Computed values

1. Ca2AlSbN4 (I-4): r²SCAN+rVV10 formation energy -0.94 eV/atom